DFT results

Bi_2 cluster on monolayer WS2, lowest-energy structure found, unreacted with the surface by GGA-PBEsol (remark: the same calculation in r2SCAN+rVV10 missed its lab check) -> energy released per atom when isolated adatoms aggregate into the cluster (positive if exothermic) 1.39 eV, energy cost of splitting off one atom as an isolated adatom 2.79 eV, per-atom atomisation energy of the adsorbed cluster into gas-phase atoms, leaving the clean slab 1.62 eV
Ti6/Pt(111), lowest-energy structure found, unreacted with the surface by r2SCAN+rVV10 (remark: this method missed its lab check; a larger cell may hold a lower, longer shape; rests on an intact structure that is metastable against reacting with the surface; the program warned about an electronic state) -> energy released per atom when isolated adatoms aggregate into the cluster (positive if exothermic) -0.81 eV, energy cost of splitting off one atom as an isolated adatom -0.53 eV, formation energy per atom with respect to bulk metal -0.97 eV, per-atom atomisation energy of the adsorbed cluster into gas-phase atoms, leaving the clean slab 5.84 eV, dissociation energy into adsorbed 3-atom and 3-atom clusters -1.01 eV
a 6-atom Pt cluster on bare RuO2(110), lowest form found, unreacted with the surface by GGA-PBEsol (remark: the same calculation in r2SCAN+rVV10 missed its lab check; the slab's magnetism may be an artefact) -> energy released per atom when isolated adatoms aggregate into the cluster (positive if exothermic) 1.50 eV, energy cost of splitting off one atom as an isolated adatom 1.61 eV, formation energy per atom with respect to bulk metal 1.24 eV, dissociation energy into adsorbed 4-atom and 2-atom clusters 2.24 eV, dissociation energy into adsorbed 3-atom and 3-atom clusters 2.96 eV
5-atom In cluster adsorbed on Si(111) whose top Si atoms each carry one CH3, lowest-energy structure found, unreacted with the surface by rev-vdW-DF2 (remark: the same calculation in r2SCAN+rVV10 missed its lab check) -> energy released per atom when isolated adatoms aggregate into the cluster (positive if exothermic) 1.20 eV, energy cost of splitting off one atom as an isolated adatom 1.61 eV, per-atom atomisation energy of the adsorbed cluster into gas-phase atoms, leaving the clean slab 1.45 eV, dissociation energy into adsorbed 3-atom and 2-atom clusters 2.21 eV
a 3-atom Mg cluster on bare ZrN(100), lowest form found, unreacted with the surface by r2SCAN+rVV10 (remark: this method missed its lab check; the program warned about an electronic state) -> energy released per atom when isolated adatoms aggregate into the cluster (positive if exothermic) 0.31 eV, energy cost of splitting off one atom as an isolated adatom 0.48 eV, formation energy per atom with respect to bulk metal 0.23 eV, per-atom atomisation energy of the adsorbed cluster into gas-phase atoms, leaving the clean slab 1.59 eV
Sb_3 on clean GaAs(110), lowest-energy structure found, unreacted with the surface by GGA-PBEsol (remark: the same calculation in r2SCAN+rVV10 missed its lab check) -> energy released per atom when isolated adatoms aggregate into the cluster (positive if exothermic) 0.55 eV, energy cost of splitting off one atom as an isolated adatom 0.79 eV, per-atom atomisation energy of the adsorbed cluster into gas-phase atoms, leaving the clean slab 2.78 eV
Mn_3/θ-TaN(0001) with 1 ML NH occupying the next N sites, lowest-energy structure found, unreacted with the surface by r2SCAN+rVV10 (remark: this method missed its lab check; rests on an intact structure that is metastable against reacting with the surface; the program warned about an electronic state; the slab's magnetism may be an artefact; an idealized termination) -> energy released per atom when isolated adatoms aggregate into the cluster (positive if exothermic) -0.46 eV, energy cost of splitting off one atom as an isolated adatom -0.79 eV, per-atom atomisation energy of the adsorbed cluster into gas-phase atoms, leaving the clean slab 2.17 eV
In_6/SiO2(101) (α-cristobalite, 2.4 OSiMe3 nm⁻², 2.4 OH nm⁻²), lowest-energy structure found, unreacted with the surface by GGA-PBEsol (remark: the same calculation in r2SCAN+rVV10 missed its lab check; an atom lies within the surface; may include a change of the surface itself; includes the cost of raising sunken adatoms to the surface) -> energy released per atom when isolated adatoms aggregate into the cluster (positive if exothermic) 1.24 eV
a 2-atom Mn cluster on monolayer 1T-HfS2, lowest form found, unreacted with the surface by rev-vdW-DF2 (remark: the same calculation in r2SCAN+rVV10 missed its lab check) -> energy released per atom when isolated adatoms aggregate into the cluster (positive if exothermic) -0.30 eV, energy cost of splitting off one atom as an isolated adatom -0.61 eV, per-atom atomisation energy of the adsorbed cluster into gas-phase atoms, leaving the clean slab 2.37 eV
a 2-atom Ta cluster on TiN(111), with a full layer of F in the places of the next N, lowest form found, including any reaction with the surface by GGA-PBEsol (remark: the same calculation in r2SCAN+rVV10 missed its lab check; it reacts with the surface, and a lower structure may well be missing; an idealized termination) -> energy released per atom when isolated adatoms aggregate into the cluster (positive if exothermic) 1.19 eV, formation energy per atom with respect to bulk metal 3.06 eV, per-atom atomisation energy of the adsorbed cluster into gas-phase atoms, leaving the clean slab 5.87 eV
Ir2 adsorbed on the fluorinated α-Al2O3(0001) surface with 15.3 bridging F atoms per nm², lowest-energy structure found, unreacted with the surface by GGA-PBEsol (remark: the same calculation in r2SCAN+rVV10 missed its lab check) -> energy released per atom when isolated adatoms aggregate into the cluster (positive if exothermic) 2.74 eV, energy cost of splitting off one atom as an isolated adatom 5.48 eV, formation energy per atom with respect to bulk metal 5.59 eV, per-atom atomisation energy of the adsorbed cluster into gas-phase atoms, leaving the clean slab 2.79 eV
Pd_6 on clean rutile TiO2(110), lowest-energy structure found, unreacted with the surface by rev-vdW-DF2 (remark: the same calculation in r2SCAN+rVV10 missed its lab check; depends on the slab's thickness) -> energy released per atom when isolated adatoms aggregate into the cluster (positive if exothermic) 0.98 eV, energy cost of splitting off one atom as an isolated adatom 0.91 eV, formation energy per atom with respect to bulk metal 1.37 eV, per-atom atomisation energy of the adsorbed cluster into gas-phase atoms, leaving the clean slab 2.65 eV, dissociation energy into adsorbed 4-atom and 2-atom clusters 1.82 eV, dissociation energy into adsorbed 3-atom and 3-atom clusters 2.27 eV
W_3 on clean C54 TiSi2(001), lowest-energy structure found, unreacted with the surface by GGA-PBEsol (remark: the same calculation in r2SCAN+rVV10 missed its lab check; rests on an intact structure that is metastable against reacting with the surface; the thin slab distorts; the surface is metastable, as it has a lower form) -> energy released per atom when isolated adatoms aggregate into the cluster (positive if exothermic) 1.07 eV, energy cost of splitting off one atom as an isolated adatom 1.83 eV, formation energy per atom with respect to bulk metal 2.05 eV, per-atom atomisation energy of the adsorbed cluster into gas-phase atoms, leaving the clean slab 7.09 eV
Sb_6 supported on non-terminated Ge(100) with a p(2×2) buckled-dimer structure, lowest-energy structure found, unreacted with the surface by GGA-PBEsol (remark: the same calculation in r2SCAN+rVV10 missed its lab check; may include a change of the surface itself; the intact adatom is only metastable) -> energy released per atom when isolated adatoms aggregate into the cluster (positive if exothermic) 0.58 eV, energy cost of splitting off one atom as an isolated adatom 1.30 eV
Zn2/Al(111), lowest-energy structure found, unreacted with the surface by r2SCAN+rVV10 (remark: this method missed its lab check) -> energy released per atom when isolated adatoms aggregate into the cluster (positive if exothermic) 0.17 eV, energy cost of splitting off one atom as an isolated adatom 0.34 eV, formation energy per atom with respect to bulk metal 0.56 eV, per-atom atomisation energy of the adsorbed cluster into gas-phase atoms, leaving the clean slab 1.13 eV
Re3/Cu(100), lowest-energy structure found, unreacted with the surface by RPBE (remark: the same calculation in r2SCAN+rVV10 missed its lab check) -> energy released per atom when isolated adatoms aggregate into the cluster (positive if exothermic) 1.63 eV, energy cost of splitting off one atom as an isolated adatom 2.18 eV, formation energy per atom with respect to bulk metal 2.73 eV, per-atom atomisation energy of the adsorbed cluster into gas-phase atoms, leaving the clean slab 4.31 eV
a 3-atom Sb cluster on monolayer MoSe2, lowest form found, unreacted with the surface by r2SCAN+rVV10 (remark: this method missed its lab check; a much lower form may have been missed) -> energy released per atom when isolated adatoms aggregate into the cluster (positive if exothermic) 1.68 eV, energy cost of splitting off one atom as an isolated adatom 2.39 eV, per-atom atomisation energy of the adsorbed cluster into gas-phase atoms, leaving the clean slab 1.95 eV
Fe5/Co(0001), lowest-energy structure found, unreacted with the surface by r2SCAN+rVV10 (remark: this method missed its lab check) -> energy released per atom when isolated adatoms aggregate into the cluster (positive if exothermic) 0.27 eV, energy cost of splitting off one atom as an isolated adatom 0.39 eV, formation energy per atom with respect to bulk metal 0.53 eV, per-atom atomisation energy of the adsorbed cluster into gas-phase atoms, leaving the clean slab 4.36 eV, dissociation energy into adsorbed 3-atom and 2-atom clusters 0.58 eV
cluster of 6 manganese atoms on a bare (10-10)-oriented wurtzite ZnO substrate, lowest-energy structure found, unreacted with the surface by HSE06+D3(BJ)//r2SCAN+rVV10 (remark: the same calculation in r2SCAN+rVV10 missed its lab check; the intact adatom is only metastable; a larger cell may hold a lower, longer shape; the flat form isn't level) -> energy released per atom when isolated adatoms aggregate into the cluster (positive if exothermic) 0.25 eV
2-atom Sb cluster on the β-Si3N4(10-10) surface terminated by 4.5 NH2 and 4.5 NH per nm², lowest-energy structure found, unreacted with the surface by GGA-PBEsol (remark: the same calculation in r2SCAN+rVV10 missed its lab check; may include a change of the surface itself) -> energy released per atom when isolated adatoms aggregate into the cluster (positive if exothermic) 1.48 eV, energy cost of splitting off one atom as an isolated adatom 2.97 eV, per-atom atomisation energy of the adsorbed cluster into gas-phase atoms, leaving the clean slab 2.04 eV
manganese cluster (n = 2) on a bare WC(0001) substrate with an tungsten-terminated surface, lowest-energy structure found, unreacted with the surface by RPBE (remark: the same calculation in r2SCAN+rVV10 missed its lab check) -> energy released per atom when isolated adatoms aggregate into the cluster (positive if exothermic) 0.09 eV, energy cost of splitting off one atom as an isolated adatom 0.18 eV, per-atom atomisation energy of the adsorbed cluster into gas-phase atoms, leaving the clean slab 2.65 eV
Zn3/Ir(111), lowest-energy structure found, unreacted with the surface by r2SCAN+rVV10 (remark: this method missed its lab check) -> energy released per atom when isolated adatoms aggregate into the cluster (positive if exothermic) 0.13 eV, energy cost of splitting off one atom as an isolated adatom 0.34 eV, formation energy per atom with respect to bulk metal -0.52 eV, per-atom atomisation energy of the adsorbed cluster into gas-phase atoms, leaving the clean slab 2.20 eV
a 3-atom Sn cluster on Ru(0001), with a full layer of H in fcc hollows, lowest form found, unreacted with the surface by r2SCAN+rVV10 (remark: this method missed its lab check; includes the adatoms' reaction with the surface's H) -> energy released per atom when isolated adatoms aggregate into the cluster (positive if exothermic) 0.04 eV, energy cost of splitting off one atom as an isolated adatom 0.02 eV
Ta_6 on clean RuAl(110), lowest-energy structure found, unreacted with the surface by r2SCAN+rVV10 (remark: this method missed its lab check; the program warned about an electronic state; the slab's magnetism may be an artefact) -> energy released per atom when isolated adatoms aggregate into the cluster (positive if exothermic) 0.05 eV, energy cost of splitting off one atom as an isolated adatom 0.12 eV, formation energy per atom with respect to bulk metal 0.72 eV, per-atom atomisation energy of the adsorbed cluster into gas-phase atoms, leaving the clean slab 7.59 eV, dissociation energy into adsorbed 4-atom and 2-atom clusters 0.98 eV, dissociation energy into adsorbed 3-atom and 3-atom clusters 0.76 eV
a 5-atom W cluster on bare monoclinic ZrO2(-111), lowest form found, unreacted with the surface by r2SCAN+rVV10 (remark: this method missed its lab check; rests on an intact structure that is metastable against reacting with the surface) -> energy released per atom when isolated adatoms aggregate into the cluster (positive if exothermic) 2.89 eV, energy cost of splitting off one atom as an isolated adatom 3.68 eV, formation energy per atom with respect to bulk metal 3.02 eV, per-atom atomisation energy of the adsorbed cluster into gas-phase atoms, leaving the clean slab 5.33 eV, dissociation energy into adsorbed 3-atom and 2-atom clusters 4.86 eV
Rh_6 on clean monoclinic WO3(001), lowest-energy structure found, unreacted with the surface by r2SCAN+rVV10 (remark: this method missed its lab check) -> energy released per atom when isolated adatoms aggregate into the cluster (positive if exothermic) 0.49 eV, formation energy per atom with respect to bulk metal 1.81 eV, per-atom atomisation energy of the adsorbed cluster into gas-phase atoms, leaving the clean slab 3.98 eV, dissociation energy into adsorbed 4-atom and 2-atom clusters 2.59 eV, dissociation energy into adsorbed 3-atom and 3-atom clusters 3.14 eV
Mn_6 on OH-covered monoclinic HfO2(-111) (terminal OH: 2.3 nm⁻², bridging OH: 2.3 nm⁻²), lowest-energy structure found, unreacted with the surface by rev-vdW-DF2 (remark: the same calculation in r2SCAN+rVV10 missed its lab check; rests on an intact structure that is metastable against reacting with the surface; a cluster changed between flat and heaped in this method; the flat form isn't level) -> energy released per atom when isolated adatoms aggregate into the cluster (positive if exothermic) 1.09 eV, energy cost of splitting off one atom as an isolated adatom 1.69 eV, per-atom atomisation energy of the adsorbed cluster into gas-phase atoms, leaving the clean slab 2.17 eV, dissociation energy into adsorbed 3-atom and 3-atom clusters 2.59 eV
Sn_6 adsorbed on the (2×1) O/Mo(110) surface with 0.50 ML O in triply coordinated sites, lowest-energy structure found, unreacted with the surface by RPBE (remark: the same calculation in r2SCAN+rVV10 missed its lab check; a larger cell may hold a lower, longer shape; rests on an intact structure that is metastable against reacting with the surface) -> energy released per atom when isolated adatoms aggregate into the cluster (positive if exothermic) -0.09 eV, energy cost of splitting off one atom as an isolated adatom -0.10 eV, per-atom atomisation energy of the adsorbed cluster into gas-phase atoms, leaving the clean slab 2.72 eV, dissociation energy into adsorbed 4-atom and 2-atom clusters 0.06 eV, dissociation energy into adsorbed 3-atom and 3-atom clusters -0.22 eV
Zn_5 on clean TaC(100), lowest-energy structure found, unreacted with the surface by RPBE (remark: the same calculation in r2SCAN+rVV10 missed its lab check; a larger cell may hold a lower, longer shape) -> energy released per atom when isolated adatoms aggregate into the cluster (positive if exothermic) 0.34 eV, energy cost of splitting off one atom as an isolated adatom 0.45 eV, formation energy per atom with respect to bulk metal 0.31 eV, per-atom atomisation energy of the adsorbed cluster into gas-phase atoms, leaving the clean slab 0.43 eV, dissociation energy into adsorbed 3-atom and 2-atom clusters 0.68 eV
a 5-atom Ti cluster on bare CoSi2(111), ending in a Si-Co-Si trilayer, lowest form found, unreacted with the surface by RPBE (remark: the same calculation in r2SCAN+rVV10 missed its lab check; a larger cell may hold a lower, longer shape; the flat form may be barely stable, or a saddle; the flat form isn't level) -> energy released per atom when isolated adatoms aggregate into the cluster (positive if exothermic) -1.12 eV, energy cost of splitting off one atom as an isolated adatom -2.03 eV, formation energy per atom with respect to bulk metal -0.07 eV, per-atom atomisation energy of the adsorbed cluster into gas-phase atoms, leaving the clean slab 4.88 eV
Zn6/Ta(110), lowest-energy structure found, unreacted with the surface by GGA-PBEsol (remark: the same calculation in r2SCAN+rVV10 missed its lab check; a much lower form may have been missed) -> energy released per atom when isolated adatoms aggregate into the cluster (positive if exothermic) 0.13 eV, energy cost of splitting off one atom as an isolated adatom 0.20 eV, formation energy per atom with respect to bulk metal -0.34 eV, per-atom atomisation energy of the adsorbed cluster into gas-phase atoms, leaving the clean slab 1.93 eV, dissociation energy into adsorbed 4-atom and 2-atom clusters 0.28 eV, dissociation energy into adsorbed 3-atom and 3-atom clusters 0.27 eV
a 3-atom Ti cluster on W(110), with half a layer of O in threefold hollows (2×1), lowest form found, including any reaction with the surface by RPBE (remark: the same calculation in r2SCAN+rVV10 missed its lab check; may include a change of the surface itself; it reacts with the surface, and a lower structure may well be missing) -> energy released per atom when isolated adatoms aggregate into the cluster (positive if exothermic) 0.97 eV, formation energy per atom with respect to bulk metal -1.19 eV, per-atom atomisation energy of the adsorbed cluster into gas-phase atoms, leaving the clean slab 6.00 eV